Calculated properties

Crystal	Case	Theory	Remark	Elastic tensor component C44 [GPa]	Elastic tensor component C55 [GPa]	Elastic tensor component C66 [GPa]
polar orthorhombic (Pca21) Hf0.5Zr0.5O2 with Lu on 6.25% of the cation sites and compensating vacancies on 1.56% of the O sites	(001) film at -2% biaxial strain, one quasi-random Hf15Zr15Lu2O63 cell, single domain, axis 1 the long one and 3 along the polarization as counted from fluorite	r²SCAN	not checked against measurements	89	90	133
o-ZrO2 (Pca2₁, polar)	(011) film at -1% biaxial strain, single domain, axis 1 the long one and 3 along the polarization as counted from fluorite	PBEsol	not checked against measurements	82	90	127
polar o-Hf0.5Zr0.5O2 (Pca2_1) with a cation sublattice that is 6.25% W and 3.12% vacant, the vacancies compensating the W	stress-free, one quasi-random Zr15Hf14W2O64 cell, single domain, axis 1 the long one and 3 along the polarization as counted from fluorite	r2SCAN+rVV10	not checked against measurements	85	83	122
polar orthorhombic (Pca21) HfO2 with Pb on 6.25% of the cation sites and compensating vacancies on 3.12% of the O sites	stress-free, one quasi-random Hf30Pb2O62 cell, single domain, axis 1 the long one and 3 along the polarization as counted from fluorite	r²SCAN	not checked against measurements	90	82	111
polar orthorhombic (Pca21) ZrO2 with La on 6.25% of the cation sites and compensating vacancies on 1.56% of the O sites	(001) film at +2% biaxial strain, one quasi-random Zr30La2O63 cell, single domain, axis 1 the long one and 3 along the polarization as counted from fluorite	PBEsol	not checked against measurements	72	52	81
polar orthorhombic (Pca21) Hf0.5Zr0.5O2 with Ga on 12.5% of the cation sites and compensating vacancies on 3.12% of the O sites	(001) film at +2% biaxial strain, one quasi-random Hf14Zr14Ga4O62 cell, single domain, axis 1 the long one and 3 along the polarization as counted from fluorite	LDA	not checked against measurements; the polar phase is strongly distorted	68	47	72
polar orthorhombic (Pca21) HfO2 with Ti on 12.5% of the cation sites	(111) film at -2% biaxial strain, one quasi-random Hf28Ti4O64 cell, single domain, axis 1 the long one and 3 along the polarization as counted from fluorite	r²SCAN	not checked against measurements	94	97	140
polar orthorhombic (Pca21) Hf0.5Zr0.5O2 with Sr on 3.12% of the cation sites and compensating vacancies on 1.56% of the O sites	(001) film at +2% biaxial strain, one quasi-random Zr16Hf15SrO63 cell, single domain, axis 1 the long one and 3 along the polarization as counted from fluorite	r2SCAN+rVV10	not checked against measurements	83	67	98
polar orthorhombic (Pca21) ZrO2 with Ni on 6.25% of the cation sites and compensating vacancies on 3.12% of the O sites	stress-free, one quasi-random Zr30Ni2O62 cell, single domain, axis 1 the long one and 3 along the polarization as counted from fluorite	PBEsol	not checked against measurements	66	65	85
polar orthorhombic (Pca21) Hf0.5Zr0.5O2 with Y on 6.25% of the cation sites and Ta on 6.25% of the cation sites	(001) film at +2% biaxial strain, one quasi-random Hf14Zr14Y2Ta2O64 cell, single domain, axis 1 the long one and 3 along the polarization as counted from fluorite	r2SCAN+rVV10	not checked against measurements	84	69	104
Hf0.5Zr0.5O2:Ce (Pca2₁, Ce on 12.5% of cation sites)	stress-free, one quasi-random Hf14Zr14Ce4O64 cell, single domain, axis 1 the long one and 3 along the polarization as counted from fluorite	r²SCAN	not checked against measurements	84	77	112
Pca2₁ HfO2 with Mg on 6.25% and Ta on 12.5% of the cation sites	stress-free, one quasi-random Hf26Ta4Mg2O64 cell, single domain, axis 1 the long one and 3 along the polarization as counted from fluorite	r2SCAN+rVV10	not checked against measurements	92	90	132
polar orthorhombic (Pca21) ZrO2 with Pb on 9.38% of the cation sites and compensating vacancies on 4.69% of the O sites	stress-free, one quasi-random Zr29Pb3O61 cell, single domain, axis 1 the long one and 3 along the polarization as counted from fluorite	r2SCAN+rVV10	not checked against measurements	74	69	87
polar o-phase (Pca21) HfO2 containing uncompensated O vacancies at a site concentration of 3.12%	stress-free, Hf32O62 cell, single domain, axis 1 the long one and 3 along the polarization as counted from fluorite	r2SCAN+rVV10	not checked against measurements	98	99	141
polar orthorhombic (Pca21) ZrO2 with La on 6.25% of the cation sites and Nb on 6.25% of the cation sites	(001) film at 0% biaxial strain, one quasi-random Zr28La2Nb2O64 cell, single domain, axis 1 the long one and 3 along the polarization as counted from fluorite	r2SCAN+rVV10	not checked against measurements	81	78	114
polar orthorhombic (Pca21) Hf0.5Zr0.5O2 with uncompensated vacancies on 3.12% of the O sites	stress-free, one quasi-random Hf16Zr16O62 cell, single domain, axis 1 the long one and 3 along the polarization as counted from fluorite	HSE06	not checked against measurements	94	88	130
polar orthorhombic (Pca21) Hf0.5Zr0.5O2 with Y on 12.5% of the cation sites and compensating vacancies on 3.12% of the O sites	(111) film at 0% biaxial strain, one quasi-random Hf14Zr14Y4O62 cell, single domain, axis 1 the long one and 3 along the polarization as counted from fluorite	LDA	not checked against measurements	68	67	96
polar orthorhombic (Pca21) ZrO2 with Y on 12.5% of the cation sites, Ti on 6.25% of the cation sites and compensating vacancies on 3.12% of the O sites	stress-free, one quasi-random Zr26Y4Ti2O62 cell, single domain, axis 1 the long one and 3 along the polarization as counted from fluorite	PBEsol	not checked against measurements; the polar phase is strongly distorted	66	60	79
polar orthorhombic (Pca21) Hf0.5Zr0.5O2 with Ba on 3.12% of the cation sites and compensating vacancies on 1.56% of the O sites	(001) film at 0% biaxial strain, one quasi-random Zr16Hf15BaO63 cell, single domain, axis 1 the long one and 3 along the polarization as counted from fluorite	LDA	not checked against measurements	88	90	122
polar orthorhombic (Pca21) ZrO2 with Yb on 18.8% of the cation sites and compensating vacancies on 4.69% of the O sites	stress-free, one quasi-random Zr26Yb6O61 cell, single domain, axis 1 the long one and 3 along the polarization as counted from fluorite	LDA	not checked against measurements; the polar phase is strongly distorted	63	63	77
polar orthorhombic (Pca21) ZrO2 with Gd on 6.25% of the cation sites and compensating vacancies on 1.56% of the O sites	(001) film at -2% biaxial strain, one quasi-random Zr30Gd2O63 cell, single domain, axis 1 the long one and 3 along the polarization as counted from fluorite	r2SCAN+rVV10	not checked against measurements	70	82	123
polar orthorhombic (Pca21) Hf0.5Zr0.5O2 with Ga on 6.25% of the cation sites and compensating vacancies on 1.56% of the O sites	(111) film at +2% biaxial strain, one quasi-random Hf15Zr15Ga2O63 cell, single domain, axis 1 the long one and 3 along the polarization as counted from fluorite	LDA	not checked against measurements	73	58	103
polar o-phase (Pca21) ZrO2 containing uncompensated O vacancies at a site concentration of 3.12%	(111) film at +2% biaxial strain, Zr32O62 cell, single domain, axis 1 the long one and 3 along the polarization as counted from fluorite	r2SCAN+rVV10	not checked against measurements	81	71	109
polar orthorhombic (Pca21) HfO2 with V on 6.25% of the cation sites and N on 3.12% of the anion sites	stress-free, one quasi-random Hf30V2O62N2 cell, single domain, axis 1 the long one and 3 along the polarization as counted from fluorite	LDA	not checked against measurements	90	88	134
polar orthorhombic (Pca21) ZrO2 with S on 6.25% of the anion sites	stress-free, Zr32O60S4 cell, single domain, axis 1 the long one and 3 along the polarization as counted from fluorite	HSE06	not checked against measurements	54	82	112
Sr-doped ferroelectric ZrO2 (Pca21, 6.25% cation substitution, 3.12% of O sites vacant for charge compensation) with dopants filling adjacent (001) cation planes one after another	stress-free, Zr30Sr2O62 cell, single domain, axis 1 the long one and 3 along the polarization as counted from fluorite	HSE06	not checked against measurements	74	62	92
polar orthorhombic (Pca21) Hf0.5Zr0.5O2 with Gd on 6.25% of the cation sites and compensating vacancies on 1.56% of the O sites	(111) film at -3% biaxial strain, one quasi-random Hf15Zr15Gd2O63 cell, single domain, axis 1 the long one and 3 along the polarization as counted from fluorite	r2SCAN+rVV10	not checked against measurements	86	82	123
polar orthorhombic HfO2 containing Sn on 3.12% of cation sites and uncompensated V_O on 1.56% of O sites	stress-free, one quasi-random Hf31SnO63 cell, single domain, axis 1 the long one and 3 along the polarization as counted from fluorite	HSE06	not checked against measurements	94	84	124
polar orthorhombic (Pca21) Hf0.5Zr0.5O2 with Er on 6.25% of the cation sites and compensating vacancies on 1.56% of the O sites	(001) film at -2% biaxial strain, one quasi-random Hf15Zr15Er2O63 cell, single domain, axis 1 the long one and 3 along the polarization as counted from fluorite	r²SCAN	not checked against measurements	89	88	132
polar orthorhombic (Pca21) HfO2 with La on 6.25% of the cation sites and compensating vacancies on 1.56% of the O sites	(001) film at +3% biaxial strain, one quasi-random Hf30La2O63 cell, single domain, axis 1 the long one and 3 along the polarization as counted from fluorite	LDA	not checked against measurements	82	54	90
polar orthorhombic (Pca21) HfO2 with Ba on 3.12% of the cation sites and compensating vacancies on 1.56% of the O sites	(001) film at -1% biaxial strain, one quasi-random Hf31BaO63 cell, single domain, axis 1 the long one and 3 along the polarization as counted from fluorite	LDA	not checked against measurements	95	99	137
Pca2₁ Hf0.5Zr0.5O2 with Al on 12.5% and Nb on 12.5% of the cation sites	stress-free, one quasi-random Hf12Zr12Al4Nb4O64 cell, single domain, axis 1 the long one and 3 along the polarization as counted from fluorite	PBEsol	not checked against measurements	69	49	91